Calculated properties

According to DFT-r2SCAN, Si in P63/mmc (hexagonal-diamond structure, in tension along [2-1-10], other stresses relaxed) has a length of the most stretched Si–Si bond at 12.5% tensile strain of 2.474 angstrom, a length of the most stretched Si–Si bond at 15% tensile strain of 2.500 angstrom, a length of the most stretched Si–Si bond at 17.5% tensile strain of 2.529 angstrom, a length of the most stretched Si–Si bond at 20% tensile strain of 2.557 angstrom, a length of the most stretched Si–Si bond at 22.5% tensile strain of 2.578 angstrom and a length of the most stretched Si–Si bond at 25% tensile strain of 2.598 angstrom.

According to r2SCAN with semicore states, an In atom (bonded to 5 O at 2.13 to 2.18 Å) in amorphous In-Zn oxide (In:Zn = 1:5) (defect-free, quenched sample 4) (remark: such values missed their lab check, which had only other elements; a learned potential made the glass) has a ¹¹⁵In quadrupole coupling C_Q (eQV_zz/h) of 185 MHz.

At the r2SCAN with semicore states level, an O atom (bonded to 4 In at 2.11 to 2.21 Å) in a-In2O3 (pristine structure from quench run 5) (remark: such values missed their lab check; a learned potential made the glass) shows a nuclear quadrupole coupling constant C_Q of ¹⁷O of -1.58 MHz.

At the rev-vdW-DF2 level, an ordered monolayer of the carboxylic acid C13H26O2 (R-COOH → RCOO* + H*, R = dodecyl, H* on a surface anion) on bare RuO2(110) (remark: this kind of calculation missed its lab check; r2SCAN+rVV10's magnetism here may be an artefact; at one density or more, not every molecule is bonded to the surface; at one density or more, protons moved, so the layer isn't quite the equation's product; at one density or more, without spin, though the layer may be magnetic) shows a grafting density σ with minimum energy per molecule (σ = 2.55, 3.4 or 5.1) of 2.55 molecules/nm².

According to DFT-HSE06, the Mg_{Si}–N_{C} center in 4H-SiC (4H polytype, charge 0, spin 1/2, on the hexagonal site of C and the quasi-cubic site of Si, about C1 symmetry, nucleus: C with 3 Si at 1.82 to 1.83 Å and 1 Mg at 2.08 Å, 3.4 Å from the atom with the most spin) has a carbon-13 contact hyperfine coupling of 8.26 MHz, an axial component b of the carbon-13 hyperfine tensor (A∥ = a + 2b) of 4.98 MHz, a ∫(ρ↑ − ρ↓) dV over the atom's Voronoi cell of 0.047 electrons, a PAW-sphere s spin population of the atom of 0.002 electrons and a l = 1 component of the spin population in the atom's PAW sphere of 0.026 electrons.

At the r2SCAN+rVV10 level, the polar orthorhombic Pca21 phase of HfO2 with selenium on 3.12% of the anion sites (fully relaxed Hf32O62Se2 supercell, single-domain, x_1 along the long axis and x_3 along P, with P referenced to fluorite) (remark: not checked against measurements) shows a piezoelectric tensor component e33 of -1.64 C m⁻², a piezoelectric tensor component e31 of -1.31 C m⁻², a piezoelectric tensor component e32 of -1.85 C m⁻², a piezoelectric tensor component e15 of -0.21 C m⁻² and a piezoelectric tensor component e24 of 0.59 C m⁻².

According to r2SCAN+rVV10 with PBEsol's Born charges and ε∞, Na/Nb co-doped SrTiO3 perovskite (2 Na replacing Sr and 2 Nb replacing Ti per 8 f.u.) (single SQS cell clamped at its stress-free shape and volume, P1 space group, pseudocubic setting with a ≤ b ≤ c, one domain, T = 0 K) (remark: this method missed its lab check; functionals give different space groups; seems to include a switch that may be irreversible; the cell is polar, so this may be a frozen ferroelectric's response; its force constants are noisier than usual; omits the quantum motion that keeps real SrTiO3 non-polar) has an electric-field-induced polarisation at 1 MV/cm along the softer of the ±a directions of 28.06 μC/cm2 and an energy stored per unit volume at 1 MV/cm along a, in the more easily polarised sense of 9.26 J/cm³.

At the DFT-r2SCAN level, a freestanding [110]-oriented nanowire, 0.44 nm in diameter, of tetragonal intermetallic Ru2Al3 in I4/mmm (5 atoms/cell, cell formula Al3Ru2, 300 K, I ∥ wire axis) (remark: not checked against measurements; magnetic here, unlike the bulk, perhaps spuriously; functionals differ widely on its moments; its moments gain little, and may vanish with more k-points) shows a ballistic conductance of 1.07 G₀, a ballistic Landauer conductance per cross-sectional area G/A of 0.532 ×10¹⁵ S/m², a ballistic conductance per area normalized to the bulk value of 1.04, a conductivity relative to bulk at the same constant relaxation time of 0.701 and a G↑/(G↑ + G↓) in the ballistic limit (↑ = majority spin) of 47 %.

At the r2SCAN ΔSCF on r2SCAN+rVV10 geometries level, an O atom (bonded to C; one of 5 alike) of intact adsorbed Cr(CO)6 on clean NiSi(010) (Pnma setting, b the shortest axis) (surface concentration Γ = 0.89 nm⁻²) (remark: its lab check passed, but had no case like this; the thin slab distorts; the surface is metastable, as it has a lower form; at best metastable, as a reacted form is lower) shows an O 1s core-level binding energy relative to E_F (calibrated against one experimental peak) of 532.80 eV.

According to harmonic transition-state theory on r2SCAN+rVV10//rev-vdW-DF2, the surface reaction AlH(CH3)2(a) → AlH(CH3)(a) + CH3(a) on Al-terminated Al3Ti(110) with I preadsorbed at 6.4 atoms nm⁻² (1.4 nm² of surface per periodic cell) (remark: the same calculation in rev-vdW-DF2 missed its lab check on clean surfaces' barriers; the layer has a lower arrangement that the search missed; the surface itself rearranges; counts from the reactant's rearranged layer; any barrier to entering the layer is left out) has a log10 γ (reaction probability per gas-phase collision with the surface, no blocking by the layer, 300 °C) of -2.1.

At the PBE0-D3(BJ) on r2SCAN+rVV10 geometries level, the reaction Si-C + H2S → Si-SH + H-C of one molecule with one Si-C bond in hydrogenated amorphous silicon carbide (a-SiC:H, 42 at.% H, Si40C44H60 cell) (a 1.89-Å bond chosen so that the product is low in energy, with 4 C on the attacked Si and 1 H plus 3 Si on the leaving C at 84°, 113° and 116° to the bond) (remark: not checked against measurements; the glass is a bond-switching model) shows an insertion energy of the intact molecule from the gas phase to a site beside the bond in the empty glass of 0.00 eV.

At the r2SCAN ΔSCF on HSE06 geometries level, a Si atom (bonded to 3 O at 1.62 to 1.63 Å and 1 Si at 2.44 Å; 1.2 Å from the defect's centre; 5.6 Å into the amorphous SiO2 from the interface) at an O vacancy (charge 0; 4.8 Å into the amorphous SiO2 from the interface) in a stack of amorphous SiO2 capped with amorphous Al2O3 (remark: atoms' shifts narrowly missed their lab check; one small model of the interface; the frozen core made Si's shifts 12% too large in test molecules) shows a Si 2p BE shift vs. the same atom without the defect of -0.60 eV.

According to rev-vdW-DF2//r2SCAN+rVV10, the reaction Sn(HCOO)3* + F* + HCOOH(g) → Sn(HCOO)4* + HF(g) at a top Sn atom (originally bonded to 6 F) on SnF4(001) (1.65 nm² cell) (remark: not checked against measurements; a state may be metastable) has a reaction energy of ligand uptake of -0.24 eV.

According to r2SCAN+rVV10, the etch step (*Si)GeCl3 → *SiCl + GeCl2(g) (GeCl2 leaving; once the site has reacted with 2 HCl) on Si0.5Ge0.5(100)-(2×1), with one Cl on each dimer atom (at the Ge that starts bonded to Cl at 2.15, Cl at 2.15, Cl at 2.15 and Si at 2.43 Å, whose 2.15 Å bond breaks, whose 2.43 Å bond breaks, 1.22 nm² cell) (remark: not checked against measurements; includes the strain of a crowded layer; may include the relief of strain in an etched pit; one random arrangement of the alloy) has a ΔE to the adsorbed products, before desorption of -0.12 eV.

According to binary-encounter-Bethe (BEB) theory on G0W0 levels//ωB97X-D3(BJ), gaseous MgCp(SH) (name: (cyclopentadienyl)(sulfanyl)magnesium) (remark: not checked against measurements) has a Maxwellian electron-impact ionization rate coefficient at T_e = 2 eV of 8.9e-16 m³/s, a Maxwellian electron-impact ionization rate coefficient at T_e = 3 eV of 6e-15 m³/s, a Maxwellian electron-impact ionization rate coefficient at T_e = 5 eV of 3.3e-14 m³/s and a Maxwellian electron-impact ionization rate coefficient at T_e = 10 eV of 1.5e-13 m³/s.

According to r2SCAN+rVV10, a short-circuited TiN(111)/Al0.67Sc0.33N(0001)/TiN(111) capacitor with a wurtzite film and Ti-terminated electrodes (8 cation planes thick, ordered alloy with zigzag chains of the rarer cation, rock-salt TiN strained to fit the film, abrupt single-domain model, with Al in place of all the outermost cations at its top interface, polarized away from the top interface) (remark: not checked against measurements) has an average out-of-plane polar off-centering of cations relative to anions in the bulk of 0.50 angstrom.